DFT results

Formula & Symmetry & System & Theory & Remark & Result \\
\hline
CsCaVF$_{7}$ (cesium calcium vanadium fluoride) & Cmcm, No. 63 & - & PBE+U & - & total magnetic moment per atom 0.10 μ_B/atom \\
VHfSSe$_{3}$ & P3m1, No. 156 & antiferromagnetic order between adjacent (10$\bar{1}$0) planes & r2SCAN & doubtful: it includes the strain energy of another functional's geometry & relative energy vs. FM start 110.9 meV per V atom \\
Au3Cu5Sb8 & P-3m1 & +2% biaxial strain in the (0001) plane & r2SCAN & - & theoretical energy band gap 0.00 eV \\
HfSiO$_{4}$ & Cmmm, No. 65 & - & SCAN & - & directionally averaged hole effective mass (harmonic mean) 1.717 m0 \\